formula & symmetry & case & theory & remark & result \\
\hline
W2MoSe9 & Cmmm & - & DFT (PBE) & - & average DOS within approximately ±0.4 eV of the Fermi level 0.818 states/eV per atom \\
TaWSe₂Te₂ & No. 156 & - & DFT-LDA & doubtful & average DOS within approximately ±0.4 eV of the Fermi level 0.471 states/eV per atom \\
GaAl2P3 & P-3m1 & - & RPBE+D3+SOC & - & average DOS within approximately ±0.4 eV of the Fermi level 0.355 states/eV per atom \\
Pt₅Ni₃Ge₂Si₆ & No. 6 & uniaxial [100] strain of +2.25%, laterally clamped & r2SCAN meta-GGA & - & average DOS within approximately ±0.4 eV of the Fermi level 0.292 states/eV per atom \\
GeBiSbTe₄ & No. 12 & - & DFT (PBE) & doubtful: the average over energy may be far from the value at the Fermi level itself, and can even change the other way & average DOS within approximately ±0.4 eV of the Fermi level 0.434 states/eV per atom \\
AlBAs₂ & No. 38 & - & revPBE+D3(BJ) & - & average DOS within approximately ±0.4 eV of the Fermi level 0.111 states/eV per atom \\
HfZrTi2Ge4Si4 & C222 & -1.5% uniaxial strain along [010] & optB88-vdW & - & average DOS within approximately ±0.4 eV of the Fermi level 0.356 states/eV per atom \\
Chevrel-phase LiMo6Se8 & R-3 & +3% uniaxial strain along [1-100] & DFT (PBEsol) & - & average DOS within approximately ±0.4 eV of the Fermi level 0.540 states/eV per atom; elastic strain energy 1.574 meV atom⁻¹; uniaxial tensile stress (negative in compression) 0.901 GPa \\
TaW3Se8 & Pmm2 & +3% biaxial strain in the (010) plane & DFT (PBEsol) & doubtful & average DOS within approximately ±0.4 eV of the Fermi level 0.249 states/eV per atom \\
WMo₂N₃ & No. 164 & -0.8% isotropic strain within the (0001) plane & LAK & - & average DOS within approximately ±0.4 eV of the Fermi level 0.440 states/eV per atom \\
AuCrTe₂ & No. 164 & - & r2SCAN meta-GGA & - & average DOS within approximately ±0.4 eV of the Fermi level 0.321 states/eV per atom; maximum local spin moment 3.566 μ_B \\
HfNi6Ge3Si3 & P-6m2 & -2.25% biaxial strain in the (0001) plane, other dimensions held & DFT (PBE) & - & average DOS within approximately ±0.4 eV of the Fermi level 0.559 states/eV per atom \\
ordered Hf₀.₈Ti₀.₂S₀.₄Se₁.₆ & No. 156 & - & PBE+D3(BJ) & - & average DOS within approximately ±0.4 eV of the Fermi level 0.162 states/eV per atom \\
Tl₆Sb₅Bi & No. 115 & [100] axis strained uniaxially by -3% & PBE+D3(BJ) & - & average DOS within approximately ±0.4 eV of the Fermi level 0.227 states/eV per atom \\
Ni3O4 & Fd-3m & - & DFT-LDA & - & average DOS within approximately ±0.4 eV of the Fermi level 0.624 states/eV per atom \\
Fe₈Co₇Ni & No. 123 & - & DFT (PBE) & - & average DOS within approximately ±0.4 eV of the Fermi level 0.806 states/eV per atom; spin polarization near the Fermi level -60.54 %; maximum local spin moment 2.821 μ_B \\
Ta₅TiC₆ & No. 12 & - & DFT (PBE) & - & average DOS within approximately ±0.4 eV of the Fermi level 0.310 states/eV per atom \\
WSn₃Te₈ & No. 187 & - & optB86b-vdW & - & average DOS within approximately ±0.4 eV of the Fermi level 0.588 states/eV per atom \\
Sn₅SbAs₆ & No. 8 & - & r2SCAN meta-GGA & - & average DOS within approximately ±0.4 eV of the Fermi level 0.355 states/eV per atom \\
pyrite-type PtBi2 & Pa-3 & - & RPBE & - & average DOS within approximately ±0.4 eV of the Fermi level 0.359 states/eV per atom \\
spinel CoNi₂S₄ & - & 8 GPa & DFT-LDA & - & average DOS within approximately ±0.4 eV of the Fermi level 0.467 states/eV per atom \\
ZrTa₂Nb₃N₆ & No. 8 & [001] axis strained uniaxially by +1.5% & vdW-DF-cx & - & average DOS within approximately ±0.4 eV of the Fermi level 0.278 states/eV per atom \\
W₂MoN₃ & No. 155 & R32 ordering, 58% unlike pairs & r2SCAN meta-GGA & - & average DOS within approximately ±0.4 eV of the Fermi level 0.511 states/eV per atom \\
In₅Bi₃ & No. 140 & - & r2SCAN+SOC & - & average DOS within approximately ±0.4 eV of the Fermi level 0.412 states/eV per atom \\